Computed values

[DFT (r2SCAN)] a-In-Ga-O (cation ratio In:Ga = 1:1), O atom (bonded to 2 In and 2 Ga; 2.69 Å from the defect) at an O vacancy holding one H (charge -1; as H on metal; the missing O was bonded to 1 In and 3 Ga; nearest metals In at 1.5 Å, Ga at 1.7 Å, Ga at 2.1 Å, Ga at 2.7 Å and Ga at 3.0 Å) (remark: not checked against measurements; a learned potential made the glass; metals trap two of the electrons, and in HSE06 such forms are almost never as stable as charge +1; includes a lasting rearrangement of the glass; without the cell's charged background, about 0.2 eV higher per unit of positive charge; with the core hole its sign may differ): initial-state O 1s core-level shift (CLS) from the mean O binding energy in the defect-free film = 0.04 eV, initial-state oxygen 1s core-electron binding energy minus that of the same atom without the defect = -0.05 eV
[DFT (r2SCAN)] amorphous In-Ga-Zn oxide (In:Ga:Zn = 3:2:1), O atom (bonded to 2 In and 1 Ga; 3.23 Å from the defect) at interstitial H (charge +1; as a hydroxyl; nearest metals In at 2.5 Å, Zn at 2.5 Å, Zn at 2.8 Å, In at 2.9 Å and In at 3.0 Å) (remark: not checked against measurements; a learned potential made the glass; without the cell's charged background, about 0.2 eV higher per unit of positive charge; with the core hole its sign may differ): initial-state O 1s core-level shift (CLS) from the mean O binding energy in the defect-free film = 0.11 eV, initial-state oxygen 1s core-electron binding energy minus that of the same atom without the defect = 0.02 eV
[DFT (r2SCAN)] amorphous oxide with a metal composition of In:Ga:Zn = 1:4:1, O atom (bonded to 4 Ga; 3.67 Å from the defect) at interstitial H (charge -1; as a hydroxyl; nearest metals Zn at 2.3 Å, Ga at 2.3 Å, In at 2.5 Å, Ga at 2.8 Å and Ga at 3.0 Å) (remark: not checked against measurements; a learned potential made the glass; metals trap two of the electrons, and in HSE06 such forms are almost never as stable as charge +1; without the cell's charged background, about 0.2 eV higher per unit of positive charge; with the core hole its sign may differ): initial-state O 1s core-level shift (CLS) from the mean O binding energy in the defect-free film = -0.03 eV, initial-state oxygen 1s core-electron binding energy minus that of the same atom without the defect = 0.16 eV
[DFT (r2SCAN)] amorphous In-Ga-Zn oxide (In:Ga:Zn = 4:2:3), O atom (bonded to 2 In, 1 Ga and 1 Zn; 3.28 Å from the defect) at interstitial H (charge +1; as a hydroxyl; nearest metals In at 2.6 Å, In at 2.7 Å, In at 2.8 Å, In at 2.9 Å and Ga at 3.1 Å) (remark: not checked against measurements; a learned potential made the glass; without the cell's charged background, about 0.2 eV higher per unit of positive charge; with the core hole its sign may differ): initial-state O 1s core-level shift (CLS) from the mean O binding energy in the defect-free film = 0.62 eV, initial-state oxygen 1s core-electron binding energy minus that of the same atom without the defect = 0.12 eV
[DFT (r2SCAN)] a-Ga-Zn-O (cation ratio Ga:Zn = 1:1), O atom (bonded to 3 Ga; 3.25 Å from the defect) at interstitial H (charge -1; as a hydroxyl; nearest metals Zn at 2.4 Å, Zn at 2.5 Å, Ga at 2.6 Å, Ga at 2.8 Å and Zn at 3.0 Å) (remark: not checked against measurements; a learned potential made the glass; metals trap two of the electrons; includes a lasting rearrangement of the glass; without the cell's charged background, about 0.2 eV higher per unit of positive charge; with the core hole its sign may differ): initial-state O 1s core-level shift (CLS) from the mean O binding energy in the defect-free film = 0.26 eV, initial-state oxygen 1s core-electron binding energy minus that of the same atom without the defect = -0.23 eV
[DFT (r2SCAN)] amorphous In-Ga oxide (In:Ga = 3:1), O atom (neighbours Ga at 1.86 Å (which has 5 O), In at 2.19 Å (6 O), In at 2.23 Å (4 O), In at 2.24 Å (6 O); 3.26 Å from the defect) at an O vacancy holding one H (charge -1; as H on metal; the missing O was bonded to 4 In; nearest metals In at 2.0 Å, In at 2.3 Å, In at 2.3 Å, In at 2.3 Å and In at 3.6 Å) (remark: not checked against measurements; a learned potential made the glass; it may ionize in a larger cell; metals trap two of the electrons, and in HSE06 such forms are almost never as stable as charge +1; without the cell's charged background, about 0.2 eV higher per unit of positive charge; with the core hole its sign may differ): initial-state O 1s core-level shift (CLS) from the mean O binding energy in the defect-free film = -0.51 eV, initial-state oxygen 1s core-electron binding energy minus that of the same atom without the defect = -0.94 eV
[DFT (r2SCAN)] amorphous Ga-Zn oxide (Ga:Zn = 1:2), O atom (bonded to 2 Ga and 2 Zn; 3.63 Å from the defect) at an O vacancy holding two H (charge +2; as one H on metal and a hydroxyl; the missing O was bonded to 1 Ga and 3 Zn; nearest metals Ga at 1.7 Å, Zn at 2.1 Å, Zn at 2.3 Å, Zn at 2.9 Å and Ga at 3.4 Å) (remark: not checked against measurements; a learned potential made the glass; without the cell's charged background, about 0.2 eV higher per unit of positive charge; with the core hole its sign may differ): initial-state O 1s core-level shift (CLS) from the mean O binding energy in the defect-free film = 0.87 eV, initial-state oxygen 1s core-electron binding energy minus that of the same atom without the defect = 0.15 eV
[DFT (r2SCAN)] a-In-Ga-O (cation ratio In:Ga = 1:2), O atom (bonded to 3 Ga; 2.59 Å from the defect) at an O vacancy with one H 3.4 Å away (charge +1; as H on metal; the missing O was bonded to 1 In and 3 Ga; the metals nearest to the vacant site are Ga at 1.8 Å, Ga at 2.0 Å, Ga at 2.2 Å, In at 2.7 Å and Ga at 3.3 Å) (remark: not checked against measurements; a learned potential made the glass; without the cell's charged background, about 0.2 eV higher per unit of positive charge; with the core hole its sign may differ): initial-state O 1s core-level shift (CLS) from the mean O binding energy in the defect-free film = -0.12 eV, initial-state oxygen 1s core-electron binding energy minus that of the same atom without the defect = -0.21 eV
[DFT (r2SCAN)] amorphous oxide with a metal composition of In:Ga:Zn = 3:1:2, O atom (bonded to 2 In and 2 Zn; 3.52 Å from the defect) at an O vacancy with one H 4.4 Å away (charge -1; as H on metal; the missing O was bonded to 3 In; the metals nearest to the vacant site are In at 1.5 Å, In at 2.2 Å, Ga at 2.5 Å, In at 2.7 Å and In at 3.5 Å) (remark: not checked against measurements; a learned potential made the glass; it may ionize in a larger cell; metals trap two of the electrons, and in HSE06 such forms are almost never as stable as charge +1; includes a lasting rearrangement of the glass; without the cell's charged background, about 0.2 eV higher per unit of positive charge; with the core hole its sign may differ): initial-state O 1s core-level shift (CLS) from the mean O binding energy in the defect-free film = -0.06 eV, initial-state oxygen 1s core-electron binding energy minus that of the same atom without the defect = -0.03 eV
[DFT (r2SCAN)] amorphous In-Zn oxide (In:Zn = 1:2), O atom (bonded to 2 In and 2 Zn; 2.92 Å from the defect) (the lower in shift of 2 such) at an O vacancy (charge +2; the missing O was bonded to 2 In and 2 Zn; nearest metals Zn at 2.3 Å, Zn at 2.3 Å, In at 2.7 Å, In at 3.0 Å and Zn at 3.0 Å) (remark: not checked against measurements; a learned potential made the glass; without the cell's charged background, about 0.2 eV higher per unit of positive charge; with the core hole its sign may differ): initial-state O 1s core-level shift (CLS) from the mean O binding energy in the defect-free film = -0.09 eV, initial-state oxygen 1s core-electron binding energy minus that of the same atom without the defect = 0.08 eV
[DFT (r2SCAN)] amorphous oxide with a metal composition of In:Ga:Zn = 1:3:6, O atom (bonded to 1 In and 3 Zn; 2.95 Å from the defect) at interstitial H (charge -1; as a hydroxyl; nearest metals Zn at 2.6 Å, Zn at 2.6 Å, Zn at 2.6 Å, Ga at 2.6 Å and Zn at 2.8 Å) (remark: not checked against measurements; a learned potential made the glass; it may ionize in a larger cell; metals trap two of the electrons, and in HSE06 such forms are almost never as stable as charge +1; includes a lasting rearrangement of the glass; without the cell's charged background, about 0.2 eV higher per unit of positive charge; with the core hole its sign may differ): initial-state O 1s core-level shift (CLS) from the mean O binding energy in the defect-free film = 0.62 eV, initial-state oxygen 1s core-electron binding energy minus that of the same atom without the defect = 0.34 eV
[DFT (r2SCAN)] a-Ga-Zn-O (cation ratio Ga:Zn = 1:5), O atom (bonded to 1 Ga and 2 Zn; 3.88 Å from the defect) at interstitial H (charge +1; as a hydroxyl; nearest metals Zn at 2.3 Å, Zn at 2.3 Å, Zn at 2.5 Å, Zn at 2.6 Å and Zn at 2.6 Å) (remark: not checked against measurements; a learned potential made the glass; without the cell's charged background, about 0.2 eV higher per unit of positive charge; with the core hole its sign may differ): initial-state O 1s core-level shift (CLS) from the mean O binding energy in the defect-free film = -0.17 eV, initial-state oxygen 1s core-electron binding energy minus that of the same atom without the defect = 0.16 eV
[DFT (r2SCAN)] amorphous In-Zn oxide (In:Zn = 1:3), O atom (bonded to 1 In and 3 Zn; 3.02 Å from the defect) at an O vacancy (charge 0; the missing O was bonded to 1 In and 3 Zn; nearest metals Zn at 1.6 Å, Zn at 1.8 Å, Zn at 1.8 Å, In at 2.6 Å and Zn at 3.1 Å) (remark: not checked against measurements; a learned potential made the glass; with the core hole its sign may differ): initial-state O 1s core-level shift (CLS) from the mean O binding energy in the defect-free film = 0.11 eV, initial-state oxygen 1s core-electron binding energy minus that of the same atom without the defect = -0.12 eV
[DFT (r2SCAN)] amorphous oxide with a metal composition of In:Ga:Zn = 1:2:1, O atom (bonded to 1 In, 2 Ga and 1 Zn; 3.75 Å from the defect) at an O vacancy holding two H (charge +2; as one H on metal and a hydroxyl; the missing O was bonded to 2 Ga and 1 Zn; nearest metals Ga at 1.6 Å, Zn at 2.7 Å, Ga at 2.8 Å, Ga at 2.8 Å and Ga at 3.1 Å) (remark: not checked against measurements; a learned potential made the glass; without the cell's charged background, about 0.2 eV higher per unit of positive charge; with the core hole its sign may differ): initial-state O 1s core-level shift (CLS) from the mean O binding energy in the defect-free film = 0.42 eV, initial-state oxygen 1s core-electron binding energy minus that of the same atom without the defect = 0.20 eV
[DFT (r2SCAN)] amorphous In-Zn oxide (In:Zn = 5:1), O atom (bonded to 3 In and 1 Zn; 2.27 Å from the defect) at interstitial H (charge -1; as H on metal; nearest metals In at 1.8 Å, Zn at 1.9 Å, In at 2.8 Å, Zn at 2.9 Å and In at 2.9 Å) (remark: not checked against measurements; a learned potential made the glass; usually not the lowest form at this charge; without the cell's charged background, about 0.2 eV higher per unit of positive charge; with the core hole its sign may differ): initial-state O 1s core-level shift (CLS) from the mean O binding energy in the defect-free film = -0.33 eV, initial-state oxygen 1s core-electron binding energy minus that of the same atom without the defect = -0.22 eV
[DFT (r2SCAN)] amorphous oxide with a metal composition of In:Ga:Zn = 2:3:1, O atom (bonded to 1 In, 1 Ga and 2 Zn; 2.80 Å from the defect) at interstitial H (charge -1; as a hydroxyl; nearest metals Ga at 2.4 Å, Zn at 2.6 Å, In at 2.8 Å, Ga at 3.0 Å and Ga at 3.1 Å) (remark: not checked against measurements; a learned potential made the glass; metals trap two of the electrons, and in HSE06 such forms are almost never as stable as charge +1; includes a lasting rearrangement of the glass; without the cell's charged background, about 0.2 eV higher per unit of positive charge; with the core hole its sign may differ): initial-state O 1s core-level shift (CLS) from the mean O binding energy in the defect-free film = -0.44 eV, initial-state oxygen 1s core-electron binding energy minus that of the same atom without the defect = -0.50 eV
[DFT (r2SCAN)] amorphous Ga2O3, O atom (bonded to 3 Ga; 3.68 Å from the defect) at an O vacancy with one H 3.0 Å away (charge -1; as H on metal; the missing O was bonded to 3 Ga; the metals nearest to the vacant site are Ga at 1.0 Å, Ga at 1.8 Å, Ga at 2.5 Å, Ga at 3.0 Å and Ga at 3.2 Å) (remark: not checked against measurements; a learned potential made the glass; metals trap two of the electrons; includes a lasting rearrangement of the glass; without the cell's charged background, about 0.2 eV higher per unit of positive charge; with the core hole its sign may differ): initial-state O 1s core-level shift (CLS) from the mean O binding energy in the defect-free film = -0.47 eV, initial-state oxygen 1s core-electron binding energy minus that of the same atom without the defect = -0.20 eV
[DFT (r2SCAN)] amorphous In-Zn oxide (In:Zn = 2:1), O atom (bonded to 2 In and 2 Zn; 3.89 Å from the defect) at an O vacancy (charge 0; the missing O was bonded to 3 In and 1 Zn; nearest metals In at 1.6 Å, In at 2.1 Å, In at 2.4 Å, Zn at 2.7 Å and In at 3.7 Å) (remark: not checked against measurements; a learned potential made the glass; it may ionize in a larger cell; with the core hole its sign may differ): initial-state O 1s core-level shift (CLS) from the mean O binding energy in the defect-free film = 0.47 eV, initial-state oxygen 1s core-electron binding energy minus that of the same atom without the defect = 0.01 eV
[DFT (r2SCAN)] a-In-Ga-O (cation ratio In:Ga = 2:1), O atom (bonded to 1 In and 2 Ga; 3.30 Å from the defect) at an O vacancy (charge 0; the missing O was bonded to 2 In and 1 Ga; nearest metals Ga at 1.6 Å, In at 1.9 Å, In at 2.6 Å, Ga at 3.1 Å and In at 3.6 Å) (remark: not checked against measurements; a learned potential made the glass; with the core hole its sign may differ): initial-state O 1s core-level shift (CLS) from the mean O binding energy in the defect-free film = -0.41 eV, initial-state oxygen 1s core-electron binding energy minus that of the same atom without the defect = -0.05 eV
[DFT (r2SCAN)] amorphous oxide with a metal composition of In:Ga:Zn = 1:1:4, O atom (bonded to 1 In, 1 Ga and 1 Zn; 2.84 Å from the defect) at interstitial H (charge -1; as H on metal; nearest metals Zn at 1.6 Å, Zn at 1.7 Å, Ga at 3.0 Å, Ga at 3.1 Å and Zn at 3.6 Å) (remark: not checked against measurements; a learned potential made the glass; usually not the lowest form at this charge; without the cell's charged background, about 0.2 eV higher per unit of positive charge; with the core hole its sign may differ): initial-state O 1s core-level shift (CLS) from the mean O binding energy in the defect-free film = -0.15 eV, initial-state oxygen 1s core-electron binding energy minus that of the same atom without the defect = 0.20 eV
[DFT (r2SCAN)] amorphous InGaZnO4 generated with a cooling rate of 3 K/ps, O atom (bonded to 2 Ga and 1 Zn; 3.64 Å from the defect) at an O vacancy holding one H (charge +1; as H on metal; the missing O was bonded to 1 In, 1 Ga and 1 Zn; nearest metals Zn at 1.8 Å, In at 2.0 Å, Ga at 2.5 Å, Ga at 3.3 Å and In at 3.7 Å) (remark: not checked against measurements; a learned potential made the glass; without the cell's charged background, about 0.2 eV higher per unit of positive charge; with the core hole its sign may differ): initial-state O 1s core-level shift (CLS) from the mean O binding energy in the defect-free film = 0.74 eV, initial-state oxygen 1s core-electron binding energy minus that of the same atom without the defect = -0.04 eV
[DFT (r2SCAN)] amorphous oxide with a metal composition of In:Ga:Zn = 2:1:1, O atom (bonded to 2 In, 1 Ga and 1 Zn; 3.38 Å from the defect) at an O vacancy holding one H (charge -1; as H on metal; the missing O was bonded to 1 In, 1 Ga and 1 Zn; nearest metals Ga at 1.5 Å, In at 1.8 Å, Zn at 2.1 Å, In at 3.6 Å and In at 3.6 Å) (remark: not checked against measurements; a learned potential made the glass; it may ionize in a larger cell; metals trap two of the electrons, and in HSE06 such forms are almost never as stable as charge +1; without the cell's charged background, about 0.2 eV higher per unit of positive charge; with the core hole its sign may differ): initial-state O 1s core-level shift (CLS) from the mean O binding energy in the defect-free film = -0.23 eV, initial-state oxygen 1s core-electron binding energy minus that of the same atom without the defect = 0.00 eV
[DFT (r2SCAN)] a-In-Ga-O (cation ratio In:Ga = 1:5), O atom (bonded to 3 Ga; 2.78 Å from the defect) at an O vacancy holding one H (charge -1; as H on metal; the missing O was bonded to 3 Ga; nearest metals Ga at 1.8 Å, Ga at 1.8 Å, Ga at 2.0 Å, Ga at 3.3 Å and Ga at 3.6 Å) (remark: not checked against measurements; a learned potential made the glass; metals trap two of the electrons, and in HSE06 such forms are almost never as stable as charge +1; without the cell's charged background, about 0.2 eV higher per unit of positive charge; with the core hole its sign may differ): initial-state O 1s core-level shift (CLS) from the mean O binding energy in the defect-free film = -0.67 eV, initial-state oxygen 1s core-electron binding energy minus that of the same atom without the defect = -0.05 eV
[DFT (r2SCAN)] a-Ga-Zn-O (cation ratio Ga:Zn = 2:1), O atom (bonded to 2 Ga and 1 Zn; 3.12 Å from the defect) at an O vacancy holding one H (charge +1; as H on metal; the missing O was bonded to 3 Ga; nearest metals Ga at 1.8 Å, Ga at 1.9 Å, Ga at 2.8 Å, Ga at 3.5 Å and Ga at 3.7 Å) (remark: not checked against measurements; a learned potential made the glass; includes a lasting rearrangement of the glass; without the cell's charged background, about 0.2 eV higher per unit of positive charge; with the core hole its sign may differ): initial-state O 1s core-level shift (CLS) from the mean O binding energy in the defect-free film = 0.41 eV, initial-state oxygen 1s core-electron binding energy minus that of the same atom without the defect = 0.14 eV
[DFT (r2SCAN)] amorphous oxide with a metal composition of In:Ga:Zn = 4:1:1, O atom (bonded to 3 In and 1 Zn; 2.86 Å from the defect) at an O vacancy with one H 3.5 Å away (charge -1; as H on metal; the missing O was bonded to 2 In and 1 Ga; the metals nearest to the vacant site are In at 1.7 Å, In at 1.8 Å, In at 2.1 Å, In at 3.0 Å and In at 3.6 Å) (remark: not checked against measurements; a learned potential made the glass; it may ionize in a larger cell; metals trap two of the electrons, and in HSE06 such forms are almost never as stable as charge +1; without the cell's charged background, about 0.2 eV higher per unit of positive charge; with the core hole its sign may differ): initial-state O 1s core-level shift (CLS) from the mean O binding energy in the defect-free film = 0.01 eV, initial-state oxygen 1s core-electron binding energy minus that of the same atom without the defect = -0.10 eV
[DFT (r2SCAN)] amorphous oxide with a metal composition of In:Ga:Zn = 1:3:2, O atom (neighbours Ga at 1.78 Å (which has 4 O), Ga at 1.83 Å (4 O), Zn at 2.05 Å (4 O); 2.4 Å from the defect) at interstitial H (charge -1; as H on metal; nearest metals Zn at 1.7 Å, Zn at 1.7 Å, Ga at 2.6 Å, Ga at 3.0 Å and Zn at 3.6 Å) (remark: not checked against measurements; a learned potential made the glass; usually not the lowest form at this charge; without the cell's charged background, about 0.2 eV higher per unit of positive charge; with the core hole its sign may differ): initial-state O 1s core-level shift (CLS) from the mean O binding energy in the defect-free film = 0.21 eV, initial-state oxygen 1s core-electron binding energy minus that of the same atom without the defect = -0.64 eV
[DFT (r2SCAN)] amorphous oxide with a metal composition of In:Ga:Zn = 1:1:2, O atom (bonded to 2 Ga and 1 Zn; 2.63 Å from the defect) (the higher in shift of 2 such) at an O vacancy with one H 3.7 Å away (charge -1; as H on metal; the missing O was bonded to 2 Ga and 1 Zn; the metals nearest to the vacant site are Zn at 1.4 Å, In at 1.9 Å, Zn at 2.3 Å, Ga at 3.0 Å and Zn at 3.3 Å) (remark: not checked against measurements; a learned potential made the glass; metals trap two of the electrons, and in HSE06 such forms are almost never as stable as charge +1; without the cell's charged background, about 0.2 eV higher per unit of positive charge; with the core hole its sign may differ): initial-state O 1s core-level shift (CLS) from the mean O binding energy in the defect-free film = 0.40 eV, initial-state oxygen 1s core-electron binding energy minus that of the same atom without the defect = -0.16 eV
[DFT (r2SCAN)] amorphous oxide with a metal composition of In:Ga:Zn = 3:1:1, O atom (bonded to 4 In; 2.93 Å from the defect) at an O vacancy holding one H (charge +1; as H on metal; the missing O was bonded to 2 In, 1 Ga and 1 Zn; nearest metals Ga at 1.8 Å, Zn at 2.3 Å, In at 2.6 Å, In at 2.9 Å and In at 3.1 Å) (remark: not checked against measurements; a learned potential made the glass; without the cell's charged background, about 0.2 eV higher per unit of positive charge; with the core hole its sign may differ): initial-state O 1s core-level shift (CLS) from the mean O binding energy in the defect-free film = 0.67 eV, initial-state oxygen 1s core-electron binding energy minus that of the same atom without the defect = 0.17 eV
[DFT (r2SCAN)] amorphous oxide with a metal composition of In:Ga:Zn = 2:1:3, O atom (bonded to 1 In, 1 Ga and 2 Zn; 3.45 Å from the defect) at an O vacancy (charge +2; the missing O was bonded to 2 In and 1 Zn; nearest metals Zn at 2.3 Å, In at 2.3 Å, In at 2.8 Å, In at 3.1 Å and In at 3.2 Å) (remark: not checked against measurements; a learned potential made the glass; without the cell's charged background, about 0.2 eV higher per unit of positive charge; with the core hole its sign may differ): initial-state O 1s core-level shift (CLS) from the mean O binding energy in the defect-free film = 0.34 eV, initial-state oxygen 1s core-electron binding energy minus that of the same atom without the defect = -0.05 eV
[DFT (r2SCAN)] amorphous In-Zn oxide (In:Zn = 1:5), O atom (bonded to 1 In and 3 Zn; 2.98 Å from the defect) at an O vacancy holding two H (charge +2; as one H on metal and a hydroxyl; the missing O was bonded to 2 In and 2 Zn; nearest metals Zn at 1.9 Å, Zn at 1.9 Å, In at 2.6 Å, In at 2.9 Å and Zn at 3.3 Å) (remark: not checked against measurements; a learned potential made the glass; without the cell's charged background, about 0.2 eV higher per unit of positive charge; with the core hole its sign may differ): initial-state O 1s core-level shift (CLS) from the mean O binding energy in the defect-free film = 0.50 eV, initial-state oxygen 1s core-electron binding energy minus that of the same atom without the defect = 0.23 eV